First-principles data

Formula & System & Theory & Remark & Quadrupole coupling C_Q of ¹¹⁵In [MHz] \\
\hline
a-InGaZnO4 at a low density of 5.53 g/cm³ & In atom (bonded to 5 O at 2.04 to 2.34 Å), sample 2, generated by quenching, no defect introduced & HSE06 on r2SCAN geometries & such values missed their lab check, which had only other elements; a learned potential made the glass; the sign means little, as η is near 1 & -284 \\